Calculated properties

We ran DFT-HSE06 on the (001) surface of monoclinic MnLaTeO<sub>6</sub> [C2/c] (outermost layer a half layer of La, subsurface O, from the bulk band edges) and found that its IP is 4.06 eV.
When the (11-20) surface of rhombohedral Sr<sub>7</sub>ZrB<sub>6</sub>O<sub>18</sub> [R-3] (outermost layer O, subsurface a half layer of Sr and Sr, from the bulk band edges) is calculated with DFT-r2SCAN, the IP is 4.39 eV.
When the (100) surface of tetragonal Sc<sub>2</sub>Ba<sub>3</sub>O<sub>5</sub>F<sub>2</sub> [I4/mmm] (outermost layer Sc2Ba3O5F2, subsurface Sc2Ba3O5F2, from the bulk band edges) is calculated with DFT-r2SCAN, the IP is 4.20 eV.
When the (0001) surface of rhombohedral Ca<sub>2</sub>NBr [R-3m] (outermost layer a half layer of Br, subsurface Ca, from the bulk band edges) is calculated with DFT-HSE06, the IP is 6.23 eV.
We ran r2SCAN+rVV10 on the (010) surface of monoclinic C<sub>12</sub>H<sub>8</sub>Cl<sub>2</sub>FeN<sub>4</sub> [P2<sub>1</sub>/c] (outermost layer Cl, subsurface Fe, from the bulk band edges) and found that its IP is 5.72 eV.
When the (101) surface of tetragonal CaB<sub>2</sub>C<sub>2</sub> [I4/mcm] (outermost layer B, subsurface C, from the bulk band edges) is calculated with DFT-HSE06, the IP is 4.60 eV.
When the (010) surface of triclinic C<sub>30</sub>H<sub>28</sub>CuN<sub>8</sub>O<sub>6</sub>S<sub>2</sub> [P-1] (outermost layer S, subsurface H, from the bulk band edges) is calculated with r2SCAN+rVV10, the IP is 5.88 eV.
We ran DFT-HSE06 on the (103) surface of tetragonal Bi<sub>4</sub>Sr<sub>8</sub>OF<sub>2</sub> [I4/mmm] (outermost layer a half layer of SrO, subsurface Sr, from the bulk band edges) and found that its IP is 2.43 eV.
We ran DFT-HSE06 on the (010) surface of monoclinic Cu<sub>2</sub>Ag<sub>2</sub>TeO<sub>6</sub> [C2/m] (outermost layer AgCuO<sub>2</sub>, subsurface TeO<sub>2</sub>, from the bulk band edges) and found that its IP is 6.30 eV.
When the (001) surface of Zn5SeS4 [I-4m2] (ending in half a plane of Zn over S, Zn, S, Zn, S, Zn and Se, from the bulk band edges) is calculated with DFT-HSE06, the IP is 6.07 eV.
We ran DFT-r2SCAN on the (100) surface of cubic ZrSr<sub>6</sub>O<sub>8</sub> [Fm-3m] (outermost layer O, subsurface Sr<sub>4</sub>O<sub>2</sub>, from the bulk band edges) and found that its IP is 4.23 eV.
When the (3-10) surface of triclinic Sr<sub>6</sub>YMnB<sub>6</sub>O<sub>18</sub> [P-1] (outermost layer 2 O, subsurface O, from the bulk band edges) is calculated with DFT-HSE06, the IP is 5.95 eV.
We ran r2SCAN+U on the (100) surface of orthorhombic CoCaSrF<sub>7</sub> [Pnma] (outermost layer F, subsurface CaF<sub>4</sub>, from the bulk band edges) and found that its IP is 8.41 eV.
When the (001) surface of Zn2SnSiP4 [I-4] (ending in half a plane of P over ZnSn, from the bulk band edges) is calculated with DFT-HSE06, the IP is 5.75 eV.
We ran r2SCAN+rVV10 on the (0001) surface of rhombohedral Bi<sub>2</sub>SrO<sub>4</sub> [R-3m] (outermost layer BiO, subsurface O, from the bulk band edges) and found that its IP is 4.68 eV.
We ran DFT-HSE06 on the (110) surface of olivine-type Ca<sub>2</sub>SiSe<sub>4</sub> (outermost layer Se, subsurface Se, from the bulk band edges) and found that its IP is 6.89 eV.
When the (101) surface of orthorhombic V<sub>2</sub>Sr<sub>3</sub>H<sub>2</sub>O<sub>5</sub> [Immm] (outermost layer a half layer of Sr, subsurface H, Sr and O, from the bulk band edges) is calculated with DFT-r2SCAN, the IP is 1.91 eV.
We ran DFT-HSE06 on the (112) surface plane of CdSO4 (cadmium sulfate) [Cmcm] (terminated by O over O and O, from the bulk band edges) and found that its IP is 9.02 eV.
When the (001) surface of Ba8Bi4OF2 [I4/mmm] (ending in Ba over Bi, from the bulk band edges) is calculated with r2SCAN+rVV10, the IP is 2.80 eV.
We ran DFT-HSE06 on the (0001) surface of ZnSbAsO6 [P-31c] (ending in half a plane of Zn over 3 O, from the bulk band edges) and found that its IP is 8.89 eV.
We ran DFT-HSE06 on a (10-10)-oriented surface of Na6CoSe4 [P63mc, hexagonal] (terminated by Na over 2 Na, from the bulk band edges) and found that its IP is 4.22 eV.
We ran r2SCAN+rVV10 on the (001) surface of Be(H2PO2)2 [P41212] (ending in H over P, from the bulk band edges) and found that its IP is 6.54 eV.
We ran r2SCAN+rVV10 on the (132) surface of tetragonal BeCd<sub>4</sub>Te<sub>5</sub> [I-4] (outermost layer Te, subsurface Cd<sub>4</sub>BeTe<sub>3</sub>, from the bulk band edges) and found that its IP is 5.53 eV.
We ran DFT-HSE06 on the (001) surface of InAsO4·H2O [P-1] (ending in O over O and InH, from the bulk band edges) and found that its IP is 8.71 eV.
When the (11-20) surface of 4H-SiC (outermost layer SiC, subsurface SiC, from the bulk band edges) is calculated with DFT-r2SCAN, the IP is 6.07 eV. Measurements on SiC (cubic, F-43m) find an ionisation energy of 7 eV (photoemission threshold).
When the (11-1) surface of monoclinic Al<sub>2</sub>Ag<sub>2</sub>Te<sub>3</sub>S [C2] (outermost layer S, subsurface AgAlTe, from the bulk band edges) is calculated with DFT-HSE06, the IP is 5.98 eV.
When the (010) surface of orthorhombic Sc<sub>2</sub>S<sub>3</sub> [Fddd] (outermost layer Sc<sub>2</sub>S<sub>3</sub>, subsurface Sc<sub>2</sub>S<sub>3</sub>, from the bulk band edges) is calculated with DFT-r2SCAN, the IP is 5.82 eV.
We ran DFT-HSE06 on the (10-1) surface of kermesite (Sb<sub>2</sub>OS<sub>2</sub>) (outermost layer S, subsurface S and 2 Sb, from the bulk band edges) and found that its IP is 5.64 eV.
When the (10-10) surface of trigonal Cd<sub>5</sub>TeSe<sub>4</sub> [P3m1] (outermost layer Cd<sub>5</sub>Se<sub>5</sub>, subsurface Cd<sub>5</sub>Te<sub>2</sub>Se<sub>3</sub>, from the bulk band edges) is calculated with r2SCAN+rVV10, the IP is 5.37 eV.
We ran DFT-r2SCAN on the (101) surface of orthorhombic Ba<sub>2</sub>Si [Pnma] (outermost layer Ba, subsurface BaSi, from the bulk band edges) and found that its IP is 1.87 eV.
We ran DFT-HSE06 on the (100) surface of monoclinic MoCaO<sub>3</sub> [P2<sub>1</sub>/c] (outermost layer O, subsurface Mo and O, from the bulk band edges) and found that its IP is 4.23 eV.
When the (110) surface of chalcopyrite AlGaP<sub>2</sub> (outermost layer AlGaP2, subsurface AlGaP2, from the bulk band edges) is calculated with DFT-HSE06, the IP is 5.99 eV.